{"compound": "ScNiGa3", "space_group": "Pnma", "method": "r2SCAN meta-GGA", "average Bader volume of Sc [Å3]": 12.2, "average Bader volume of Ni [Å3]": 14.4, "average Bader volume of Ga [Å3]": 17.6}
{"compound": "Sr2TaIr4Ge3", "space_group": "P-4m2", "method": "r2SCAN meta-GGA", "average Bader volume of Sr [Å3]": 17.0, "average Bader volume of Ta [Å3]": 15.5, "average Bader volume of Ir [Å3]": 23.7, "average Bader volume of Ge [Å3]": 16.0}
{"compound": "Rb2S2O3·H2O", "space_group": "C2/m", "method": "r2SCAN meta-GGA", "average Bader volume of Rb [Å3]": 25.8, "average Bader volume of H [Å3]": 2.7, "average Bader volume of S [Å3]": 18.9, "average Bader volume of O [Å3]": 17.5}
{"compound": "Cs2SnSb2", "space_group": "Ibam", "method": "r2SCAN+rVV10", "average Bader volume of Cs [Å3]": 44.3, "average Bader volume of Sn [Å3]": 27.2, "average Bader volume of Sb [Å3]": 56.4}
{"compound": "EuMo(PO4)2", "space_group": "P-1", "method": "r2SCAN+U", "average Bader volume of Eu [Å3]": 16.9, "average Bader volume of Mo [Å3]": 11.7, "average Bader volume of P [Å3]": 2.8, "average Bader volume of O [Å3]": 14.9}
{"compound": "C15H13KN2OS2", "space_group": "P-1", "method": "r2SCAN+rVV10", "average Bader volume of K [Å3]": 20.8, "average Bader volume of C [Å3]": 9.7, "average Bader volume of O [Å3]": 13.5, "average Bader volume of N [Å3]": 16.3, "average Bader volume of H [Å3]": 6.8, "average Bader volume of S [Å3]": 33.1}
{"compound": "Hf3TiIn", "space_group": "Cmcm", "method": "r2SCAN meta-GGA", "average Bader volume of Hf [Å3]": 21.2, "average Bader volume of Ti [Å3]": 14.9, "average Bader volume of In [Å3]": 26.3}
{"compound": "Rh2IrPd", "space_group": "R-3m", "method": "r2SCAN meta-GGA", "average Bader volume of Rh [Å3]": 13.8, "average Bader volume of Ir [Å3]": 14.5, "average Bader volume of Pd [Å3]": 14.4}
{"compound": "La3Rh2Ga3", "space_group": "P-62m", "method": "r2SCAN meta-GGA", "average Bader volume of La [Å3]": 23.8, "average Bader volume of Rh [Å3]": 24.3, "average Bader volume of Ga [Å3]": 26.2}
{"compound": "BPSe4", "space_group": "I222", "method": "r2SCAN+rVV10", "average Bader volume of B [Å3]": 6.7, "average Bader volume of P [Å3]": 15.0, "average Bader volume of Se [Å3]": 32.1}
{"compound": "Y3NbCo8", "space_group": "R3m", "method": "r2SCAN meta-GGA", "average Bader volume of Y [Å3]": 14.0, "average Bader volume of Nb [Å3]": 16.2, "average Bader volume of Co [Å3]": 14.8}
{"compound": "KSrBeCl5", "space_group": "C2/c", "method": "r2SCAN+rVV10", "average Bader volume of K [Å3]": 22.8, "average Bader volume of Sr [Å3]": 18.8, "average Bader volume of Be [Å3]": 1.9, "average Bader volume of Cl [Å3]": 36.0}
{"compound": "SrCr2(P2O7)2", "space_group": "P-1", "method": "r2SCAN+U", "average Bader volume of Sr [Å3]": 18.1, "average Bader volume of Cr [Å3]": 7.6, "average Bader volume of P [Å3]": 2.8, "average Bader volume of O [Å3]": 14.7}
{"compound": "Hf2FeCu3Al2", "space_group": "P3m1", "method": "r2SCAN meta-GGA", "average Bader volume of Hf [Å3]": 14.3, "average Bader volume of Fe [Å3]": 18.4, "average Bader volume of Cu [Å3]": 18.0, "average Bader volume of Al [Å3]": 9.6}
{"compound": "ZrTa2Ru3", "space_group": "P4/mmm", "method": "r2SCAN meta-GGA", "average Bader volume of Zr [Å3]": 14.2, "average Bader volume of Ta [Å3]": 13.1, "average Bader volume of Ru [Å3]": 19.3}
{"compound": "InAl2B28", "space_group": "P1", "method": "r2SCAN meta-GGA", "average Bader volume of In [Å3]": 14.8, "average Bader volume of Al [Å3]": 4.3, "average Bader volume of B [Å3]": 8.0}